First-principles data

With hybrid DFT (HSE06), we obtain for HfTaAg(101) (P4/nmm, tetragonal) (film 12.8 angstroms in thickness) a density of states N(E) averaged over approximately EF ± 0.2 eV of 0.725 states/eV per atom.